When NaTbS2 [R-3m] is calculated with rMS-RPBEl, the volume is 23.8 Å³/atom.
When PdTeSe [Pmn2₁, No. 31] is calculated with SCAN+rVV10, the volume is 22.7 Å³/atom.